We ran r²SCAN+rVV10 on a surface Al atom (bonded to 9 Al, and to N of the adsorbate; 0.2 Å above the adsorbate-free surface's top heavy atom; one of 2 alike) beside intact adsorbed NH2 on pristine Al(111) (surface concentration Γ = 0.91 nm⁻²) and found that its minimum Al–Al bond length is 2.79 Å, its Al-Al bond length (max) is 3.00 Å and its length of the Al-N bond to the adsorbed species is 2.00 Å.